{"formula": "GaV4N3", "sg": "No. 194", "xc": "r²SCAN", "formation energy per atom [eV per atom]": -1.03}